Simulation summary

| Crystal | Space group | Case | Functional | Remark | CBM depth below vacuum [eV] |
|---|---|---|---|---|---|
| InAl2NP2 | I-4m2 | (100) surface, 5.6 Å film | r2SCAN | - | 4.4 |
| orthorhombic CaBaSi | Pnma, no. 62 | (100) slab, 16.9 Å thick film | r2SCAN+rVV10 | - | 3.7 |
| TiWN2 | P3m1 | (11-20) surface, 4.6 Å film | HSE06 | doubtful | 3.3 |
| SrNiO3 | P63mc | (10-10) surface, 18.5 Å film | LDA+U | - | 2.9 |
| tetragonal scheelite VBiO4 | - | (101) slab, 9.3 Å thick film | PBEsol | - | 3.6 |
| orthorhombic ordered CdS0.6Te0.4 | Imm2, no. 44 | (100) slab, 8.6 Å thick film | HSE06 | - | 3.8 |
| scheelite-type LuVO4 | I41/a | (101) surface, 13.5 Å film | r2SCAN+D3(BJ)-ATM | - | 3.1 |
| tetragonal MoCu2Se4 | P-42m, no. 111 | two-dimensional crystal, 1 monolayer | r2SCAN+rVV10 | - | 4.4 |
| trigonal ordered Cs0.5Rb0.5ZnP | P-3m1, no. 164 | (11-20) slab, 4.1 Å thick film | PBEsol | - | 1.6 |
| AlB2N3 | P63/mcm | sheet, 1 layer | N12 | - | 1.5 |
| cubic BaSiF6 | Fm-3m, no. 225 | (001) slab, 12.8 Å thick film | LDA | - | 2.2 |
| ScInN2 | Pmc21 | (010) surface, 12.2 Å film | r2SCAN | - | 3.8 |